Calculated properties

r²SCAN+rVV10 gives a free-standing (100) film of 12 cation layers cut from α-PbO2-type (Pbcn) GeO2 (indexed on a 4.3 × 5.3 × 4.8 Å cell, bare) (remark: not checked against measurements) a surface excess stress parallel to the cell edge of length 4.77 Å (positive values indicate tension) of -4.53 N/m, a transverse surface stress (90° to the 4.77 Å cell axis, tensile > 0) of -1.93 N/m and an abs. shear surface stress (along the 4.77 Å cell axis) of 0.00 N/m.